Calculated properties

We ran HSE on an As vacancy with added NH near the interface of Al2O3 on As-terminated In0.5Ga0.5As(001) (at a depth of 1.1 Å in In$_{0.5}$Ga$_{0.5}$As, measured from interface 1 between its upper As-terminated (001) face and Al$_2$O$_3$) (remark: one site in one model; shallow levels aren't counted) and found that its q (E$_{VBM}$ ≤ E$_F$ ≤ E$_{CBM}$, In$_{0.5}$Ga$_{0.5}$As) is 1 e.